Computed values

compound & symmetry & theory & calculated VBM–CBM gap [eV] \\
\hline
tetragonal TaIrNiZn & No. 119 & HSE06 & 0.0 \\